First-principles data

orthorhombic Sr3Mg4Au4 (space group Immm, #71) was studied in TASK, where its density of states within about 0.4 eV of the Fermi level equals 0.420 states/eV per atom.
TaMoC2 (space group P-3m1) was studied in DFT-PBEsol, where its density of states within about 0.4 eV of the Fermi level equals 0.567 states/eV per atom.
A neutral Co-on-Al antisite (site 2 of 3) in CoNi2Al3 (space group P4/mmm) (48-atom cell) was studied in DFT-PBEsol, where its density of states within about 0.4 eV of the Fermi level equals 0.561 states/eV per atom, its spin polarisation near the Fermi level equals -6.99 %, its net spin moment of the cell equals 4.957 μB and its largest spin moment on one atom equals 1.514 μB.
Within HISS, TaNb2WP4 (space group Pmm2) is found to have a density of states within about 0.4 eV of the Fermi level of 0.274 states/eV per atom.
Within DFT-r2SCAN, a neutral La-on-Nb antisite in tetragonal LaNb2Al4 (space group I4/mmm, #139) (28-site supercell) is found to have a density of states within about 0.4 eV of the Fermi level of 0.585 states/eV per atom.
Within SCAN+rVV10, Cd incorporated on the Ga sublattice (next to 6 Co and 2 Fe) in monoclinic FeCo5Ga6 (space group C2/m, #12) (sublattice concentration 1/12) is found to have a density of states within about 0.4 eV of the Fermi level of 0.388 states/eV per atom.
P incorporated on the C sublattice in rhombohedral dichromium carbide (Cr2C) (space group R-3m, #166) (P doping level: 8.33%) was studied in DFT-HSE06, where its density of states within about 0.4 eV of the Fermi level equals 0.520 states/eV per atom.
Ba2Pd3AgSb4 (space group P-4m2) was studied in optB88-vdW, where its density of states within about 0.4 eV of the Fermi level equals 0.455 states/eV per atom.
Within DFT (LDA), orthorhombic HfTa2SiGe (space group Pmc21, #26) is found to have a density of states within about 0.4 eV of the Fermi level of 0.330 states/eV per atom.
Within DFT-HSE06, triclinic Ca6GaAu7 (space group P1, #1) (well-separated dopants) is found to have a density of states within about 0.4 eV of the Fermi level of 0.401 states/eV per atom.
Within DFT-HSE06, the (11-20) surface of HfPo (space group P63/mmc) (3.7 Å film) is found to have a density of states within about 0.4 eV of the Fermi level of 0.997 states/eV per atom.
Within DFT-HSE06, vanadium incorporated on the Ti sublattice in delta′-dititanium nitride (space group I41/amd, #141) (V doping level: 12.5%) is found to have a density of states within about 0.4 eV of the Fermi level of 0.348 states/eV per atom.
CdCuSi2P4 (space group I-4) was studied in DFT-HSE06, where its density of states within about 0.4 eV of the Fermi level equals 0.377 states/eV per atom.
Within rev-vdW-DF2, triclinic NbPtS2TeSe (space group P1, #1) (remark: doubtful: it relaxed to a cell whose proportions differ from the given one's by over 8%) is found to have a density of states within about 0.4 eV of the Fermi level of 0.509 states/eV per atom and an energy of mixing from NbPtS2Se2 and NbPtS2Te2 in the Cm structure of 3.808 meV/atom.
Co incorporated on the Ni sublattice (site 3 of 3) in hexagonal WNi7 (space group P-6m2, #187) (sublattice concentration 1/21) was studied in DFT-HSE06, where its density of states within about 0.4 eV of the Fermi level equals 0.574 states/eV per atom.
Within DFT-PBEsol, Se incorporated on the S sublattice (3-fold site) in Chevrel-phase SrMo6S8 (sublattice concentration 1/16) is found to have a density of states within about 0.4 eV of the Fermi level of 0.539 states/eV per atom.
Within optPBE-vdW, Fe6PtNi5 (space group Cmmm) is found to have a density of states within about 0.4 eV of the Fermi level of 0.837 states/eV per atom, a spin polarisation near the Fermi level of -37.03 % and a largest spin moment on one atom of 2.680 μB.
A neutral Au interstitial in Sr2AuAl7 (space group P4mm) (40-atom cell) was studied in DFT-HSE06, where its density of states within about 0.4 eV of the Fermi level equals 0.259 states/eV per atom.
Within DFT-PBEsol, a neutral Ni-on-Ru antisite in rhombohedral RuNi3Si4 (space group R3, #146) (32-site supercell) is found to have a density of states within about 0.4 eV of the Fermi level of 0.307 states/eV per atom.
Within DFT-PBEsol, Sc incorporated on the Zr sublattice in tetragonal ZrPt5Sb (space group P4/mmm, #123) (sublattice concentration 1/4) is found to have a density of states within about 0.4 eV of the Fermi level of 0.404 states/eV per atom.
hexagonal Sc3O (space group P6322, #182) was studied in HSE03, where its density of states within about 0.4 eV of the Fermi level equals 0.967 states/eV per atom.
Sn incorporated on the Te sublattice in 1T-platinum ditelluride (Sn doping level: 5.56%) was studied in HISS, where its density of states within about 0.4 eV of the Fermi level equals 0.191 states/eV per atom.
Within DFT (LDA), Zn incorporated on the Ge sublattice (site 2 of 3) in orthorhombic Y2AgNi3Ge4 (space group C222, #21) (sublattice concentration 1/12) is found to have a density of states within about 0.4 eV of the Fermi level of 0.496 states/eV per atom.
L21 HfCu2Al was studied in DFT-HSE06, where its density of states within about 0.4 eV of the Fermi level equals 0.250 states/eV per atom.